r2SCAN+rVV10 predicts that the reaction SiCl4 → SiCl3* + Cl* on dried amorphous SiO<sub>2</sub> surface exposing strained Si sites (free OH density 1.4 nm⁻²) (1.45 nm² cell) (remark: one patch of a glass that a learned potential made; the slab has a lower form) has a Bader charge of the reacting O atom at the transition state of -1.64 e and a Bader charge of the reacting Cl atom at the transition state of -0.75 e.